DFT-LDA run on Ga4In4Se7Te in No. 6, Pb incorporated on the In sublattice (site 1 of 4), 12.5% Pb (remark: doubtful) finished: total magnetic moment per cell = 0.179 μ_B, maximum local spin moment = 0.047 μ_B
MACE-MPA-0 (machine-learned potential) run on ordered BaIn0.5Ga3.5 in No. 115, neutral O at an interstitial site, 30-atom cell, from the pure elements finished: ΔEf = -2.91 eV
rev-vdW-DF2 run on AuSrP in No. 109, (100) surface plane, 8.5 Å film (remark: doubtful: it includes the strain energy of another functional's geometry) finished: E_surf = 1.03 J/m2
r²SCAN run on MoNbTi6C4 in No. 160, Pb incorporated on the Ti sublattice (site 1 of 2), 1 in 12 finished: mean density of states in a window of roughly ±0.4 eV centred on EF = 0.643 states/eV per atom
HSE run on GaIn5P6 in No. 5, (100) surface plane, 6.2 Å film finished: avg. NN distance rNN = 2.474 Å, height difference between the highest and lowest nuclei in the film = 4.601 Å, shortest nearest-neighbor distance = 2.412 Å
HSEsol run on Au2PdMg8 in No. 71, (001) surface plane, 18.7 Å film finished: WF = 3.88 eV
DFT-LDA run on ZnCu2RuSc4 in No. 166 finished: mean density of states in a window of roughly ±0.4 eV centred on EF = 0.714 states/eV per atom
WC run on AuV5 in No. 65, (100) surface plane, 6.5 Å film finished: mean density of states in a window of roughly ±0.2 eV centred on EF = 1.429 states/eV per atom
HSE run on In3Zr5, thin film exposing the (110) face, about 8 Å thick ({101} on the underlying tetragonal axes), with Ga for the outermost In finished: mean density of states in a window of roughly ±0.2 eV centred on EF = 0.943 states/eV per atom
r²SCAN run on Al3GaMg2O8 in No. 160, P incorporated on the O sublattice (next to 3 Al and 1 Mg), 1 in 32 finished: total magnetic moment per cell = 1 μ_B, maximum local spin moment = 0.432 μ_B
HISS run on VLa2MgO6 in No. 148, neutral vanadium on the La site, 30-atom cell (remark: doubtful) finished: calculated widest gap in the density of states around EF = 3.692 eV
DFT-LDA run on NiPdMgO4 in No. 74, Pt incorporated on the Pd sublattice, 1 in 4 (remark: doubtful: it includes the strain energy of another functional's geometry) finished: substitutional energy = -0.16 eV
r²SCAN run on Lu2Sc2Cu4O4SeS3 in I4mm (remark: doubtful: the cell and its end members may not have kept one structure) finished: mixing energy relative to LuScCu2O2Se2 and LuScCu2O2S2 in the P4mm structure = 3.820 meV per atom
HSE run on Cd2HgZn3S6 in P3m1, As substituting for S (next to 1 Hg and 3 Zn), 1 in 18 (remark: doubtful: it includes the strain energy of another functional's geometry) finished: substitutional energy = 2.43 eV
r²SCAN run on IrZrHf2N in No. 63, (110) surface plane, 12.4 Å film finished: WF = 3.52 eV
MACE-MPA-0 (machine-learned potential) run on CuNb2O6 in P-1, (100) surface, 7.3 Å film (remark: not the ground state) finished: E_surf = 0.58 J/m2